{"formula": "Fe2NaRbCl8", "sg": "C2/m", "xc": "HSE06", "calculated VBM–CBM gap [eV]": 3.66}
{"formula": "Ti2LaBaO6", "sg": "P4/mmm", "xc": "r²SCAN+U", "hyperbolic bandwidth [eV]": 0.00, "average interband contribution to Im(ε) in the 800–2500 nm range": 0.42}
{"formula": "AuPtNb6", "sg": "Pm-3", "xc": "r2SCAN", "remark": "metallic, and in good metals electrons carry most of the heat", "K/G": 2.53, "longitudinal speed of sound [km/s]": 5.28, "sound velocity v_T (shear mode) [km/s]": 2.69, "Debye sound velocity v_D [km/s]": 3.01, "Debye temperature T_D [K]": 345, "minimum lattice thermal conductivity [W/m-K]": 0.88}
{"formula": "Ho2Au", "sg": "Pnma", "xc": "r2SCAN", "free-carrier plasma frequency [eV]": 2.58, "√⟨v_F²⟩ [×10⁵ m/s]": 2.81, "ρ·λ [×10⁻¹⁶ Ω m²]": 22.6, "smallest intraband plasma frequency [eV]": 2.29, "Drude plasma energy (maximum over directions) [eV]": 2.77, "resistivity–mean free path product along the best axis [×10⁻¹⁶ Ω m²]": 18.9}
{"formula": "Ir2CaO6", "sg": "P-31m", "xc": "r2SCAN", "V_zz(Ca) [×10²¹ V/m²]": -0.96, "Ca quadrupolar asymmetry parameter η_Q": 0.21, "abs(C_Q) for Ca [MHz]": 0.944, "highest NQR transition frequency for Ca [MHz]": 0.201, "V_zz(O) [×10²¹ V/m²]": 6.62, "O quadrupolar asymmetry parameter η_Q": 0.89}
{"formula": "ScPdSrSe3", "sg": "Cmcm", "xc": "r2SCAN", "real part of the dielectric function at 633 nm": 9.5, "imaginary part of the relative permittivity at 633 nm": 4.2}
{"formula": "Cu4PdCa", "sg": "P-6m2", "xc": "r2SCAN", "average atomic basin volume of calcium from Bader analysis [Å^3]": 13.2, "average atomic basin volume of palladium from Bader analysis [Å^3]": 19.1, "average atomic basin volume of copper from Bader analysis [Å^3]": 14.9}
{"formula": "Mg8Y3", "sg": "R-3m", "xc": "r2SCAN", "density of electronic states at ε_F [per eV per atom]": 0.50}